With r2SCAN+SOC, we obtain for Na<sub>3</sub>RbCs<sub>2</sub>As<sub>2</sub> (space group R-3m, No. 166) an electron band mass of 0.16 mₑ.

With r2SCAN, we obtain for ordered Cd<sub>0.4</sub>Zn<sub>0.6</sub>O (space group R3m, No. 160) a calculated lowest direct bandgap of 0.399 eV. Measurements on Cd0.4Zn0.6O (alloy, wurtzite, P63mc) find an optical gap of 2.95 eV (direct, electrodeposited polycrystalline film, optical transmission).

With r2SCAN, we obtain for Al<sub>2</sub>Bi<sub>2</sub>BaO<sub>7</sub> (space group R32, No. 155) (remark: without LO-TO splitting) a top zone-centre optical mode of 939 cm⁻¹.

Calculations on Sn2HgO2Cl2 (space group C2/m) with r2SCAN+rVV10 yield a lowest Γ-point phonon frequency excluding acoustic modes (imaginary reported as negative) of 30.99 cm⁻¹.

Calculations on TiRh2Pd (space group P4/mmm) with PBEsol yield an electron-phonon resistivity at 300 K of 12.7 μΩ cm.

Calculations on TaLa<sub>2</sub>NaO<sub>6</sub> (space group P2<sub>1</sub>/c, No. 14) with r2SCAN yield a lowest Γ-point phonon frequency excluding acoustic modes (imaginary reported as negative) of 62.59 cm⁻¹.

Calculations on Au<sub>3</sub>Pt<sub>2</sub> (space group R-3m, No. 166) (+2% equibiaxial strain in (0001), other strain components zero) with HSE06 yield a density of electronic states g(E) within roughly 0.2 eV on either side of the Fermi level of 0.363 states/eV per atom, a total energy per atom referenced to zero strain of 17.20 meV/atom and an average in-plane stress (tensile positive) of 7.797 GPa.

Calculations on V<sub>2</sub>ZrS<sub>4</sub>Se<sub>2</sub> (space group P-3m1, No. 164) (under biaxial strain of -2.25% in the (0001) plane) with rVV10 yield a lattice parameter a of 3.428 Å, a lattice parameter c of 17.83 Å, a density of 4.385 g/cc, an avg. NN distance r<sub>NN</sub> of 2.471 Å, a min. V–1NN distance of 2.379 Å and a maximum first-shell V–neighbour separation r<sub>max</sub> of 2.557 Å.